First-principles data

r2SCAN+rVV10 run on Cu1 In3 Sb2 Te2 [P4̄m2, No. 115], V(Cu)⁰ finished: total magnetic moment difference (cell with one vacancy minus perfect cell) = 0.00 Bohr magnetons